DFT results

| Crystal | Space group | Theory | Remark | Energy of mixing ΔE_mix (reference states: Ba2CaB2O6 and Sr2CaB2O6, both in space group C2/m) [meV atom⁻¹] |
|---|---|---|---|---|
| B2BaCaO6Sr | Cm, No. 8 | HSE | doubtful: it includes the strain energy of another functional's geometry | 9.452 |